We ran GW (G0W0 from r2SCAN) on Ti4Ni4In2BiSb in I-4 (-1% biaxial strain in the (001) plane) and found that its calculated lowest direct band-gap energy E_dir is 0.784 eV.
We ran HSE06 on Au1 La2 Li1 O2 Te2 in #115 (ε_biax = -0.75% in the (001) plane) and found that its calculated lowest direct band-gap energy E_dir is 2.205 eV, its strain energy Es is 1.022 meV per atom and its mean biaxial stress (tension positive) is -0.953 GPa.